DFT results

NiAs2O4 in P42/mbc was studied in r²SCAN+U, where its ΔH_f equals -1.4 eV/atom.

Within DFT (r2SCAN), α-EuB2O4 is found to have a ΔH_f of -2.9 eV/atom.